{"compound": "cubic cadmium telluride", "system": "Cl_Te-Na_Cd, charge 0, C3v symmetry", "method": "PBEsol at r2SCAN's lattice", "remark": "the cell may be too small", "defect bond length d_Cl-Na from a single-k-point calculation in the 64-site supercell [Å]": 2.727}